Calculated properties

Formula; Space group; System; Method; Remark; Result
4H-SiC; P63mc; Mg on Si's site, 4H polytype, charge -2, C3v symmetry, local vibrational mode: the 2nd highest of 4, mostly of atoms other than the defect's Mg, 2-fold degenerate, in a phonon gap; r2SCAN meta-GGA; its lab check passed, but had no case like this; isotope shift of the harmonic wavenumber (²⁶Mg in place of ²⁴Mg at the defect's Mg) -1.1 cm-1
wurtzite GaN; #186; Ca atom occupying a Ga lattice site next to H at an interstitial site, charge 0, Cs symmetry, local vibrational mode: the highest of 4, mainly a stretch of N-H; r2SCAN meta-GGA; -; "isotope shift of the harmonic wavenumber (D in place of the defect's H) -923.3 cm-1; harmonic H/D wavenumber ratio (D in place of the defect's H) 1.370; isotope shift of the harmonic wavenumber (¹⁵N in place of ¹⁴N at an N 1.02 Å from the defect's H) -7.2 cm-1"
monoclinic ZrO₂; -; C atom occupying an O lattice site next to H at an interstitial site, charge +1, at a 3-fold site of O, C1 symmetry, local vibrational mode: the highest of 3, mainly a stretch of C-H; r2SCAN meta-GGA; -; "isotope shift of the harmonic wavenumber (D in place of the defect's H) -830.6 cm-1; harmonic H/D wavenumber ratio (D in place of the defect's H) 1.366; isotope shift of the harmonic wavenumber (¹³C in place of ¹²C at the defect's C) -8.3 cm-1"
diamond cubic Si; -; substitutional B dopant next to C at an interstitial site, charge 0, C2v symmetry, local vibrational mode: the 4th highest of 4; r2SCAN meta-GGA; -; "isotope shift of the harmonic wavenumber (¹³C in place of ¹²C at the defect's C) -3.0 cm-1; isotope shift of the harmonic wavenumber (¹⁰B in place of ¹¹B at the defect's B) 4.9 cm-1"
monoclinic HfO₂; -; O-site vacancy next to H at an interstitial site, charge -1, at a 4-fold site of O, C1 symmetry, local vibrational mode: the 2nd highest of 3; r2SCAN meta-GGA; -; "isotope shift of the harmonic wavenumber (D in place of the defect's H) -293.1 cm-1; harmonic H/D wavenumber ratio (D in place of the defect's H) 1.347; isotope shift of the harmonic wavenumber (¹⁸O in place of ¹⁶O at an O 2.22 Å from the defect's H) -2.2 cm-1"
low quartz (SiO₂); -; As atom occupying a Si lattice site next to a C atom occupying an O lattice site, charge 0, C1 symmetry, local vibrational mode: the 2nd highest of 2, an asymmetric Si-C-As stretch, in a phonon gap; r2SCAN meta-GGA; "its lab check passed, but had no case like this; may lie within the host's longitudinal optical band"; "isotope shift of the harmonic wavenumber (¹³C in place of ¹²C at the defect's C) -24.4 cm-1; isotope shift of the harmonic wavenumber (³⁰Si in place of ²⁸Si at a Si 1.85 Å from the defect's C) -3.7 cm-1"
diamond (C); -; substitutional As dopant next to the C self-interstitial, charge 0, Cs symmetry, local vibrational mode: the 4th highest of 4 found about its light atoms; r2SCAN meta-GGA; "the defect's name may not fit its relaxed structure; the defect has a further local mode, which wasn't calculated"; isotope shift of the harmonic wavenumber (¹³C in place of ¹²C at the defect's C) -14.1 cm-1
theta-Al₂O₃; #12; N atom occupying an O lattice site next to an Al-site vacancy, charge +3, at a 3-fold site of O, Cs symmetry, local vibrational mode: the 2nd highest of 2; r2SCAN meta-GGA; its lab check passed, but had no case like this; isotope shift of the harmonic wavenumber (¹⁵N in place of ¹⁴N at the defect's N) -21.4 cm-1
bixbyite In₂O₃; #206; C atom occupying an O lattice site next to an O-site vacancy, charge 0, C1 symmetry, local vibrational mode: the only one found about its light atoms; r2SCAN meta-GGA; "its lab check passed, but had no case like this; the defect has a further local mode, which wasn't calculated"; isotope shift of the harmonic wavenumber (¹³C in place of ¹²C at the defect's C) -26.5 cm-1
HfZrO4; Pc; Ta on Hf's site next to interstitial O, polar orthorhombic phase, Hf and Zr in alternate (001) planes, charge +1, at a 3-fold site of O, C1 symmetry, local vibrational mode: the only one, mainly a stretch of O-O; r2SCAN meta-GGA; its lab check passed, but had no case like this; "isotope shift of the harmonic wavenumber (¹⁸O in place of ¹⁶O at the defect's O) -21.9 cm-1; isotope shift of the harmonic wavenumber (¹⁸O in place of ¹⁶O at an O 1.44 Å from the defect's O) -29.6 cm-1"
β-Si₃N₄; -; Hf atom occupying a Si lattice site next to a Si-on-N antisite, charge +4, Cs symmetry, local vibrational mode: the highest of 4 found about its light atoms, mainly a stretch of N-Si; r2SCAN meta-GGA; "further local modes may be missing; may lie within the host's longitudinal optical band"; isotope shift of the harmonic wavenumber (³⁰Si in place of ²⁸Si at the defect's Si) -4.5 cm-1
wurtzite ZnO; #186; Si atom occupying a Zn lattice site, charge +2, C3v symmetry, local vibrational mode: the 2nd highest of 3, mainly a stretch of O-Si; r2SCAN meta-GGA; its lab check passed, but had no case like this; "isotope shift of the harmonic wavenumber (³⁰Si in place of ²⁸Si at the defect's Si) -12.2 cm-1; isotope shift of the harmonic wavenumber (¹⁸O in place of ¹⁶O at an O 1.67 Å from the defect's Si) -13.7 cm-1"